Relaxed structures from a DFT study of Zr substituting for Al at the (112)[1-10] symmetric tilt grain boundary in θ-CuAl2

They can include metastable forms and reference structures, such as a clean host or a free molecule. Learned potentials proposed many of the starting structures, and made any amorphous part.

A slab (92 Al and 46 Cu atoms), relaxed in r2SCAN with the first 26 atoms held:
138
Lattice="8.4873 4.8752 0 0 9.7504 0 0 0 36.73" pbc="T T F"
Al 4.653 9.861 16.33
Cu 5.326 12.283 16.344
Cu 1.134 2.365 16.442
Cu 1.128 7.278 16.404
Cu 5.34 7.372 16.353
Al 7.498 8.501 16.944
Al 7.402 13.268 17.236
Al 3.289 3.054 17.622
Al 3.202 7.982 17.62
Al 0.022 5.878 18.091
Al 8.321 5.877 18.073
Cu 2.542 5.522 18.235
Cu 2.274 10.495 18.33
Al 5.314 6.227 18.544
Cu 5.461 8.673 18.502
Al 5.428 11.358 18.605
Al 1.071 3.484 19.176
Al 1.094 8.432 19.334
Cu 7.394 7.242 19.864
Cu 7.496 12.094 19.878
Cu 3.29 2.313 19.969
Cu 3.291 7.186 19.957
Al 6.75 4.679 20.083
Al 3.899 9.619 20.14
Al 6.899 9.654 20.135
Al 3.986 4.658 20.159
Al 3.23 8.293 6.537
Al 3.186 3.477 6.994
Cu 3.224 6.012 7.179
Al 7.577 6.134 7.608
Al 5.293 4.899 7.681
Al 1.107 4.997 7.659
Cu 1.23 7.422 7.823
Cu 5.299 7.411 7.794
Cu 1.102 2.549 7.897
Al 1.751 9.93 7.949
Al 4.596 9.925 8.004
Cu 5.21 12.239 7.961
Al 7.465 13.201 8.515
Al 7.397 8.644 8.643
Al 3.231 7.399 9.351
Al 3.175 2.397 9.48
Cu 1.089 3.775 10.022
Cu 5.302 3.782 10.018
Al 0.307 6.207 9.994
Al 6.057 6.209 10.042
Cu 1.033 8.611 9.981
Cu 5.34 8.607 10.037
Al 6.094 11.076 10.016
Al 0.312 1.355 10.079
Al 3.196 5.049 10.672
Al 3.19 9.812 10.697
Al 7.43 13.432 11.417
Al 7.44 8.584 11.456
Al 1.855 2.513 12.112
Cu 1.077 4.948 12.104
Cu 5.319 4.947 12.129
Al 1.826 7.377 12.071
Al 4.533 7.394 12.112
Cu 1.061 9.807 12.092
Cu 5.319 9.834 12.14
Al 4.58 12.265 12.105
Al 7.438 11.092 12.743
Al 7.439 6.215 12.75
Al 3.195 4.88 13.524
Al 3.192 9.718 13.511
Cu 1.07 1.258 14.175
Al 0.262 3.639 14.151
Al 6.098 3.701 14.211
Cu 1.059 6.142 14.181
Cu 5.322 6.166 14.212
Al 0.271 8.521 14.16
Al 6.087 8.582 14.224
Cu 5.311 11.029 14.232
Al 3.188 2.521 14.853
Al 3.189 7.399 14.861
Al 7.445 5.95 15.54
Al 7.451 10.95 15.554
Al 1.781 4.772 16.073
Al 1.813 9.679 16.083
Al 4.599 4.946 16.244
Al 1.14 1.1 20.713
Al 1.189 5.894 20.696
Al 5.375 7.288 21.388
Al 5.399 12.134 21.381
Al 2.486 3.542 22.143
Cu 3.282 6.007 22.134
Cu 7.5 6.036 22.053
Al 2.502 8.415 22.131
Al 8.312 8.424 22.084
Cu 3.275 10.901 22.144
Cu 7.547 10.933 22.094
Al 8.312 13.329 22.071
Al 5.388 4.734 22.787
Al 5.398 9.607 22.764
Al 1.145 1.211 23.535
Al 1.174 6.076 23.541
Cu 7.51 4.828 24.149
Cu 7.534 9.697 24.14
Al 4.009 2.385 24.249
Cu 3.287 4.809 24.246
Al 4.03 7.265 24.226
Al 6.744 7.257 24.162
Cu 3.282 9.69 24.216
Al 6.726 12.144 24.169
Al 1.183 3.551 24.822
Al 1.164 8.443 24.763
Al 5.433 9.758 25.581
Al 5.404 4.892 25.658
Cu 7.55 8.463 26.21
Al 8.32 10.976 26.155
Cu 7.5 13.387 26.246
Al 2.6 6.062 26.342
Al 8.3 6.067 26.252
Cu 3.308 3.61 26.405
Cu 3.333 8.511 26.36
Al 2.55 10.916 26.352
Al 5.441 7.286 26.876
Al 5.407 12.061 26.901
Al 1.15 8.515 27.432
Al 1.127 3.407 27.549
Al 7.147 9.69 28.285
Cu 7.456 12.147 28.41
Cu 3.292 2.273 28.589
Al 7.443 4.813 28.574
Cu 3.206 7.213 28.611
Cu 7.49 7.271 28.587
Al 1.05 6.036 28.672
Al 3.245 9.625 28.829
Al 3.201 4.684 28.851
Cu 5.358 3.645 29.132
Cu 5.32 8.508 29.291
Al 5.343 6.119 29.403
Al 1.087 1.321 29.521
Al 5.369 11.022 29.728
Al 0.977 8.384 30.124
Al 0.625 3.86 30.215
Al 7.81 11.13 30.784
